Calculated properties

ZrNi₂In₅ (space group I4/mmm), +0.5% biaxial strain in the (001) plane | vdW-DF2 | density of states within about 0.2 eV of the Fermi energy 0.453 states/eV per atom | E_strained − E_unstrained 0.283 meV atom⁻¹ | average in-plane normal stress (+ tensile, − compressive) 0.452 GPa
Ta3PdNi2 (space group P4/mmm) | DFT (r2SCAN) (remark: doubtful) | density of states within about 0.2 eV of the Fermi energy 0.934 states/eV per atom
Ni₈Zn (space group I4/mmm), -1% uniaxial strain along [110] | DFT (r2SCAN) | density of states within about 0.2 eV of the Fermi energy 1.146 states/eV per atom | degree of spin polarisation around EF -70.34 % | maximum local spin moment 0.614 Bohr magnetons
Sc5Ni (space group C2/m) | MS-B86bl | density of states within about 0.2 eV of the Fermi energy 1.321 states/eV per atom
Sr₂Pt₃ZnSb₄ (space group P4̄m2) | DFT (PBEsol) | density of states within about 0.2 eV of the Fermi energy 0.299 states/eV per atom
Ca2Co2Cu (space group Immm) | WC | density of states within about 0.2 eV of the Fermi energy 0.902 states/eV per atom | degree of spin polarisation around EF -41.78 % | maximum local spin moment 1.006 Bohr magnetons
DyNiSb (space group F4̄3m) | DFT (r2SCAN) | density of states within about 0.2 eV of the Fermi energy 2.576 states/eV per atom | avg. Fermi velocity vF 0.378 10⁵ m/s | degree of spin polarisation around EF -97.16 % | maximum local spin moment 4.795 Bohr magnetons
AgCuIn₂Bi₄ (space group P3m1) | DFT (PBEsol) | density of states within about 0.2 eV of the Fermi energy 0.512 states/eV per atom
GaAuTe₂ (space group R3̄m), on the lattice of ScAuTe2 | DFT (PBEsol) | density of states within about 0.2 eV of the Fermi energy 0.542 states/eV per atom | avg. Fermi velocity vF 8.211 10⁵ m/s
Ti₂Nb₃Ru₅ (space group P4/mmm), +4.5% shear strain between [001] and [110] | HISS | density of states within about 0.2 eV of the Fermi energy 0.453 states/eV per atom | E_strained − E_unstrained 10.41 meV atom⁻¹ | stress in shear 4.859 GPa
Sc₃Mn₂IrSnGe₂ (space group Amm2), +1.5% uniaxial strain along [010] | DFT (r2SCAN) | density of states within about 0.2 eV of the Fermi energy 0.411 states/eV per atom | degree of spin polarisation around EF -3.18 % | maximum local spin moment 3.540 Bohr magnetons
TiMo₂S₆ (space group Cm), +2% biaxial strain in the (100) plane | r²SCAN+D3(BJ) | density of states within about 0.2 eV of the Fermi energy 0.266 states/eV per atom | E_strained − E_unstrained 5.108 meV atom⁻¹ | average in-plane normal stress (+ tensile, − compressive) 2.224 GPa
NaLa₂Se₃ (space group P3̄m1) | hybrid DFT (HSE06) | density of states within about 0.2 eV of the Fermi energy 0.241 states/eV per atom
CuIn₅ (space group Cmmm) | DFT (PBEsol) (remark: doubtful: the k-mesh, or the interpolation on it, may be too coarse) | density of states within about 0.2 eV of the Fermi energy 0.466 states/eV per atom
Pt₃AgIn₂ (space group P4/mmm) | WC | density of states within about 0.2 eV of the Fermi energy 0.395 states/eV per atom
Ba2RuFeO6 (space group Fm-3m), -1.5% uniaxial strain along [111] | rev-vdW-DF2+U+SOC | density of states within about 0.2 eV of the Fermi energy 0.481 states/eV per atom | maximum local spin moment 4.155 Bohr magnetons | magnitude of the largest atomic orbital magnetic moment 0.037 Bohr magnetons
Mn₃Ge (space group Pm3̄m), +3% uniaxial strain along [001], other dimensions held | TM | density of states within about 0.2 eV of the Fermi energy 1.117 states/eV per atom | avg. Fermi velocity vF 1.917 10⁵ m/s | degree of spin polarisation around EF 28.45 % | maximum local spin moment 1.963 Bohr magnetons [experiment: unstrained Mn3Ge (D0_19, P63/mmc): ordered moment 2.4 μB (for Mn, 77 K, composition Mn3.4Ge)]
TaVCo₆ (space group Pmm2) | DFT (PBEsol) | density of states within about 0.2 eV of the Fermi energy 1.241 states/eV per atom | degree of spin polarisation around EF -12.87 % | G_VRH 117.2 GPa | isotropic Young's modulus in the Voigt–Reuss–Hill (VRH) scheme 298.2 GPa | maximum local spin moment 0.696 Bohr magnetons | ν_VRH 0.272
VCrFe₄ (space group F4̄3m) | DFT (PBEsol) (remark: doubtful) | density of states within about 0.2 eV of the Fermi energy 1.145 states/eV per atom | degree of spin polarisation around EF 29.63 % | G_VRH 136.4 GPa | isotropic Young's modulus in the Voigt–Reuss–Hill (VRH) scheme 333.8 GPa | single-crystal elastic constant C11 358.5 GPa | single-crystal elastic constant C12 122.5 GPa
Ca₂NbO₄ (space group I4/mmm) | DFT-LDA | density of states within about 0.2 eV of the Fermi energy 0.352 states/eV per atom
Co₃NiAl₆ (space group Amm2) | DFT (r2SCAN) | density of states within about 0.2 eV of the Fermi energy 0.211 states/eV per atom | degree of spin polarisation around EF 5.48 % | maximum local spin moment 1.071 Bohr magnetons
AlSbSe₂Te (space group P3m1) | DFT-LDA | density of states within about 0.2 eV of the Fermi energy 0.049 states/eV per atom
rutile TaO₂ (space group P4₂/mnm), +0.75% uniaxial strain along [100] | DFT (PBEsol) | density of states within about 0.2 eV of the Fermi energy 0.398 states/eV per atom | E_strained − E_unstrained 0.290 meV atom⁻¹ | uniaxial tensile stress (negative in compression) 1.113 GPa
BaMgCu (space group P4/nmm), -2% biaxial strain in the (001) plane | DFT-LDA | density of states within about 0.2 eV of the Fermi energy 0.703 states/eV per atom